| compound | symmetry | theory | remark | result |
|---|---|---|---|---|
| CsScO2 | P63/mmc | DFT-LDA | - | hole effective mass (harmonic mean over directions) 0.959 m0; Voigt–Reuss–Hill shear modulus 59.68 GPa; E_VRH 152.5 GPa; C11 241.3 GPa; C12 76.75 GPa |
| tetragonal Na₂SrSbF | P4/mmm, no. 123 | DFT-LDA | - | hole effective mass (harmonic mean over directions) 0.244 m0; Voigt–Reuss–Hill shear modulus 30.85 GPa; E_VRH 74.35 GPa; C11 85.48 GPa; C12 25.70 GPa |
| tetragonal Al₄N₃P | I-42m, no. 121 | DFT-LDA | - | hole effective mass (harmonic mean over directions) 0.762 m0 |
| trigonal Ti₂Si₃C₅ | P3m1, no. 156 | SCAN | - | hole effective mass (harmonic mean over directions) 0.545 m0 |
| monoclinic Ba₆SeSTe₄ | C2/m, no. 12 | GGA-PBEsol | - | hole effective mass (harmonic mean over directions) 0.421 m0; Voigt–Reuss–Hill shear modulus 19.54 GPa; E_VRH 49.47 GPa; ν_H 0.265; polycrystalline longitudinal elastic wave velocity v_l 3.446 km s⁻¹ |
| In2TeSe | P-6m2 | r2SCAN+D3(BJ) | - | hole effective mass (harmonic mean over directions) 0.150 m0 |
| orthorhombic ordered AlP₀.₅As₀.₂₅Sb₀.₂₅ | Pmm2, no. 25 | SCAN | - | hole effective mass (harmonic mean over directions) 0.361 m0 |
| Ga4AlP3As2 | Imm2 | GGA-PBEsol | - | hole effective mass (harmonic mean over directions) 0.299 m0; Voigt–Reuss–Hill shear modulus 47.53 GPa; E_VRH 118.8 GPa; ν_H 0.249; Vickers hardness H_V from an empirical formula 7.178 GPa |
| cubic Na₃AsSe₄ | I-43m, no. 217 | PBEsol+D3(BJ) | - | hole effective mass (harmonic mean over directions) 0.856 m0 |
| Lu2GeMoO8 | I-4 | mTASK | doubtful | hole effective mass (harmonic mean over directions) 4.421 m0 |
| CaPdF6 | Fm-3m | HLE17 | doubtful | hole effective mass (harmonic mean over directions) 5.910 m0 |
| trigonal ordered K₀.₅Li₀.₅BeSb | P-3m1, no. 164 | r²SCAN | - | hole effective mass (harmonic mean over directions) 0.288 m0 |
| tetragonal RbCsMgBr₄ | I4mm, no. 107 | GGA-PBEsol | doubtful | hole effective mass (harmonic mean over directions) 2.123 m0 |
| orthorhombic Ba₃Ca₄O₇ | Immm, no. 71 | GGA-PBEsol | - | hole effective mass (harmonic mean over directions) 0.866 m0 |
| monoclinic RuBiSe | P2₁/c, no. 14 | r2SCAN+D3(BJ)-ATM | - | hole effective mass (harmonic mean over directions) 0.584 m0 |
| tetragonal KLi₂SbSe₄ | I-42m, no. 121 | GGA-PBEsol | - | hole effective mass (harmonic mean over directions) 1.071 m0; Voigt–Reuss–Hill shear modulus 11.58 GPa; E_VRH 29.80 GPa; C11 45.57 GPa; C12 23.32 GPa; C13 15.91 GPa |
| Ag2CdSnS2Se2 | Fmm2 | r²SCAN | - | hole effective mass (harmonic mean over directions) 0.182 m0 |
| Gd3Na2InS6 | C2/m | r²SCAN | - | hole effective mass (harmonic mean over directions) 0.857 m0; Voigt–Reuss–Hill shear modulus 26.44 GPa; E_VRH 66.41 GPa; largest atomic spin magnetic moment 7.000 μ_B; ν_H 0.256; polycrystalline longitudinal elastic wave velocity v_l 4.165 km s⁻¹ |
| tetragonal HfZr₂SiO₈ | I-42m, no. 121 | DFT-LDA | - | hole effective mass (harmonic mean over directions) 2.051 m0 |
| CaHg2Zn2Se5 | I-4m2 | r²SCAN | - | hole effective mass (harmonic mean over directions) 0.591 m0 |
| MgCdHf2O6 | Amm2 | GGA-PBEsol | - | hole effective mass (harmonic mean over directions) 0.817 m0; highest Γ-point phonon frequency of the simulation cell 684.7 cm^-1 |
| Cs2MgCdBr6 | Fm-3m | GGA-PBEsol | doubtful | hole effective mass (harmonic mean over directions) 1.014 m0 |
| rhombohedral KLi₂Ag₂NBr₂ | R-3m, no. 166 | M06-SX | - | hole effective mass (harmonic mean over directions) 1.351 m0 |
| monoclinic NaAgO₂ | C2/c, no. 15 | GGA-PBEsol | - | hole effective mass (harmonic mean over directions) 2.475 m0 |